Computed values

Crystal	System	Functional	Remark	Segregation energy relative to the equivalent site in bulk CuAl2 (negative if bound), most stable site [eV]
Cl substituting for Al at the Σ5 (310)[001] symmetric tilt grain boundary in θ-CuAl2	areal solute density 1.1 atoms/nm²	PBEsol	not checked against measurements; may include another fault beside the boundary	-1.40